crystal	space group	system	functional	result
GeNi4Y	P6222	(10-10) surface	RPBE	adsorption energy of N by RPBE -0.93 eV
Pt8RbSi8	P422	-	DFT-r2SCAN	density 9.64 g/cm³; cohesive energy 5.58 eV/atom; states at Fermi level 0.188 per eV per atom
HfTa3Si2	Fmm2	-	DFT-r2SCAN	formation energy -0.64 eV per atom
AlBa2O6Ta	Fm-3m	-	r2SCAN+rVV10	net magnetic moment 0.00 μB per atom
Ca2Lu2O9Si2	P21/c	-	PBEsol, at the ground state's structure	estimated depth of Ce³⁺'s 5d level below the conduction band 0.43 eV
NaSc2Te4	R-3m	-	r2SCAN+rVV10	formation energy -1.24 eV per atom
BiLiTe2	R-3m	neutral Te vacancy (V(Te))	r2SCAN+rVV10	change of the net moment by a vacancy 0.00 μB
Ba7Ca8O32Zn	P1	-	PBE0	formation energy -1.84 eV per atom
tetragonal MoO2	-	-	r2SCAN+U	largest atomic moment 1.24 μB; magnetisation 0.67 T; size of the spin polarisation at Fermi level 100 %; lead of parallel spins over the best other order 95 meV per magnetic atom
Co4Fe3Zn	P4/mmm	-	DFT-r2SCAN	volume 11.3 Å³ per atom
S4Y3	I4/mmm	-	DFT-r2SCAN	bulk modulus 79 GPa
AgGa2MgNaS6Zn	C2	-	derived from HSE06, and from the study of doping limits (r2SCAN, against HSE06's band edges)	span between the two doping limits 0.63 eV